Computed values

the gas-phase reaction Al(C2H5)3 → Al(C2H5)2(CH2) + CH3
functional: a collision-limit estimate on ωB97M(2)//PBE0-D3(BJ) with Lindemann falloff
remark: not checked against measurements
log10 of an upper bound on the rate constant in s⁻¹ at 300 °C, in 100 Pa of N2: -12.5

gas-phase reaction MoOBr3 → MoOBr2 + Br
functional: a collision-limit estimate on ωB97M-V//PBE0-D3(BJ) with Lindemann falloff
remark: not checked against measurements
log10 of an upper bound on the rate constant in s⁻¹ at 300 °C, in 100 Pa of N2: -7.2

gas-phase reaction CF2CCHC(CF2)OH → CF2CCC(CF2)OH + H
functional: a collision-limit estimate on PBE0-D3(BJ) with Lindemann falloff
remark: not checked against measurements
log10 of an upper bound on the rate constant in s⁻¹ at 300 °C, in 100 Pa of N2: -15.3

gas-phase reaction ScCp2Cl → ScCpCl + Cp
functional: a collision-limit estimate on ωB97M-V//PBE0-D3(BJ) with Lindemann falloff
remark: not checked against measurements; unsure, as CCSD(T) disagrees
log10 of an upper bound on the rate constant in s⁻¹ at 300 °C, in 100 Pa of N2: -15.9